First-principles data

| formula | case | method | remark | initial-state contribution to the O 1s core-level shift relative to O bonded to O in gas-phase O3 [eV] |
|---|---|---|---|---|
| α-cristobalite SiO2(101) with 4.9 Q³ silanols/nm² | O atom (in C9H17HfN2O3; bonded to H and O; donating an H bond to O) of the adsorbed product of the step O-Hf(C5H5)(NMe2)2* + O3 → O-Hf(C5H5)(NMe2)(NMeCH2-OOOH)* (earlier: HfCp(NMe2)3 binds at O-H and loses NMe2 as HNMe2), adsorption density 0.61 nm⁻² | r²SCAN ΔSCF on r²SCAN+rVV10 geometries | not checked against measurements; the product may have lower forms | -1.19 |